r2SCAN+rVV10 gives the reaction SiMe2(nOct)(NMe2) → SiMe2(nOct)* + NMe2* (SiMe2(nOct)(NMe2) = (dimethylamino)dimethyl(octyl)silane) on clean (100) surface of TiN (simulation cell cross-section 1.78 nm²) a Bader net atomic charge of the reacting Ti at the saddle point of 1.91 e and a Bader net atomic charge of the reacting Si at the saddle point of 2.84 e.
optB88-vdW//r2SCAN+rVV10 predicts that the reaction Hf(NMe2)4 → C8H23HfN4* + H* (by C-H scission; Hf(NMe2)4 = tetrakis(dimethylamido)hafnium) at a full inhibitor layer of (tert-butyl)(dimethylamino)dimethylsilane (bound by SiMe2(tBu)(NMe2) → SiC8H20N* + ½ H2; 2.0 per nm²), less one molecule per cell, on bare (110) face of tungsten (simulation cell cross-section 1.48 nm²) (remark: not checked against measurements; an unconfirmed saddle) has a transition-state energy referenced to the reactants at infinite separation of -0.60 eV, an activation barrier from the adsorbed state of 0.38 eV and an inhibitor-induced shift in transition-state energy (inhibited minus uninhibited surface, each at its best site) of 2.33 eV.